DFT results

At the DFT-HSE06 level, Cu substituting for V in MgV2O4 (I41/amd) (1 in 8) shows a density of states within about 0.4 eV of the Fermi level of 0.092 states/eV per atom, a net spin moment of the cell of 0.000 μB and a largest spin moment on one atom of 1.635 μB. At the optB88-vdW level, a neutral Sn vacancy in MgPt6Sn (P4/mmm) (32-atom cell) shows a density of states within about 0.4 eV of the Fermi level of 0.722 states/eV per atom.